Calculated properties

Al4AsSb3 in R3m, #160 | DFT (PBEsol) | average volume per atom: 27.5 A^3/atom